Simulation summary

With r2SCAN meta-GGA, we obtain for WLuO₄ in P2/c ((010) plane strained biaxially by +2.4%) a longest center-to-vertex distance in the Lu coordination polyhedron of 2.317 Å and a strain along the (010) plane normal of -2.822 %. With HSE06 hybrid DFT, we obtain for lutetium titanate in C2/m (under uniaxial strain of -3% in the [001] direction) a longest center-to-vertex distance in the Lu coordination polyhedron of 2.247 Å and a mean transverse normal strain of 1.034 %. Calculations on Zn₆Cu₂Ag₂LuLa in Imm2 ((010) plane strained biaxially by -0.8%) with r2SCAN meta-GGA yield a longest center-to-vertex distance in the Lu coordination polyhedron of 2.974 Å and a strain along the (010) plane normal of 0.584 %. Calculations on lanthanum lutetium oxide in Pnma with r2SCAN meta-GGA yield a longest center-to-vertex distance in the Lu coordination polyhedron of 2.227 Å. Calculations on LiLu2RuO6 in P21/c (-1.6% uniaxial strain along [010]) with HSE06 hybrid DFT yield a longest center-to-vertex distance in the Lu coordination polyhedron of 2.877 Å and a mean transverse normal strain of 0.792 %. With r2SCAN meta-GGA, we obtain for ordered SrLuCuSe₁.₅S₁.₅ in Cm (under uniaxial strain of +1.5% in the [010] direction) a longest center-to-vertex distance in the Lu coordination polyhedron of 3.352 Å and a mean transverse normal strain of -0.360 %. Calculations on Zr₂Lu₃YP₆ in Amm2 ((010) plane strained biaxially by -0.75%) with r2SCAN meta-GGA yield a longest center-to-vertex distance in the Lu coordination polyhedron of 2.749 Å and a strain along the (010) plane normal of 0.177 %. With HSE06 hybrid DFT, we obtain for lutetium tantalate in P2/c (under uniaxial strain of +1.6% in the [010] direction) a longest center-to-vertex distance in the Lu coordination polyhedron of 3.063 Å and a mean transverse normal strain of -0.299 %. With r2SCAN+D3(BJ), we obtain for LuSbI6 in C2 (+1% biaxial strain in the (001) plane) a longest center-to-vertex distance in the Lu coordination polyhedron of 2.980 Å and a strain along the (001) plane normal of -0.440 %.